Simulation summary

PET-OMAD-S (machine-learned potential) predicts that tetragonal TiHf3C2N2 (P4mm, No. 99) has a formation energy from the elements of -1.5 eV/atom. MS2 gives tetragonal AlAgTe2 (I-42d, No. 122) (remark: doubtful: it includes the strain energy of another functional's geometry) a formation energy from the elements of -0.3 eV/atom. PBE+D3 predicts that monoclinic Mg8S6TeSe (Pm, No. 6) has a formation energy from the elements of -1.4 eV/atom. PBE gives triclinic ZnMg3Se3Te (P1, No. 1) (remark: doubtful: it includes the strain energy of another functional's geometry) a formation energy from the elements of -1.0 eV/atom. PBEsol gives orthorhombic AlIn2P3 (Imm2, No. 44) a formation energy from the elements of -0.3 eV/atom. PET-MAD-S 1.6 (machine-learned potential) gives Hf2Zr2C3 (R3m) a formation energy from the elements of -0.9 eV/atom. SCAN predicts that monoclinic Nb4Li3NaO12 (C2, No. 5) (remark: doubtful: it includes the strain energy of another functional's geometry) has a formation energy from the elements of -2.7 eV/atom. PET-OMat-S (machine-learned potential) predicts that rhombohedral Fe3Co3LiSi3Ge (R3m, No. 160) has a formation energy from the elements of -0.3 eV/atom. PBEsol predicts that a freestanding sheet of monoclinic TaHfSe4 (P2/m, No. 10) (1 layer) (remark: doubtful: it includes the strain energy of another functional's geometry) has a formation energy from the elements of -1.0 eV/atom. LDA gives a freestanding sheet of tetragonal LaOI (P4/nmm, No. 129) (1 layer) a formation energy from the elements of -3.1 eV/atom. PBE gives monoclinic ordered Si1.5Ge1.5N4 (Pm, No. 6) (remark: doubtful: it includes the strain energy of another functional's geometry) a formation energy from the elements of -0.5 eV/atom. PBEsol gives monoclinic TaInS2Se2 (P21/c, No. 14) a formation energy from the elements of -0.5 eV/atom. r2SCAN predicts that hexagonal VTaN2 (P-6, No. 174) (remark: doubtful: it includes the strain energy of another functional's geometry) has a formation energy from the elements of -1.3 eV/atom. PET-OMat-S (machine-learned potential) predicts that tetragonal NiPdRuSi6 (I4mm, No. 107) has a formation energy from the elements of -0.3 eV/atom. MACE-MPA-0 (machine-learned potential) gives a freestanding sheet of PbSn3O4 a formation energy from the elements of -1.4 eV/atom. PET-OMat-S (machine-learned potential) gives rhombohedral ZnSiCS (R3m, No. 160) a formation energy from the elements of -0.2 eV/atom. MS2 predicts that γ-Si2GeN4 (remark: doubtful: it includes the strain energy of another functional's geometry) has a formation energy from the elements of -0.7 eV/atom. AM05 predicts that orthorhombic PdPtGe2 (Pmn21, No. 31) (remark: doubtful: it includes the strain energy of another functional's geometry) has a formation energy from the elements of -0.5 eV/atom. PBE+D3(BJ) gives monoclinic MgSiO3 (C2/m, No. 12) (remark: doubtful: it includes the strain energy of another functional's geometry) a formation energy from the elements of -2.6 eV/atom. In experiments on MgSiO3 (Pbca), the formation enthalpy is -1546 kJ/mol, or -3.2037 eV/atom (298 K). PBEsol gives Al3P2As (Cm) a formation energy from the elements of -0.5 eV/atom. PBE+D3(BJ) predicts that a freestanding sheet of monoclinic BiSbGa2Te6 (Pm, No. 6) (1 layer) has a formation energy from the elements of -0.1 eV/atom. SCAN gives a freestanding sheet of rhombohedral Bi2Te2Se (R-3m, No. 166) (1 layer) (remark: doubtful: it includes the strain energy of another functional's geometry) a formation energy from the elements of -0.2 eV/atom. PBE predicts that Pd4Te3S5 (R3) has a formation energy from the elements of -0.2 eV/atom. LDA predicts that a freestanding sheet of rhombohedral ordered In0.5Ga0.5S (R3m, No. 160) (1 layer) has a formation energy from the elements of -0.6 eV/atom.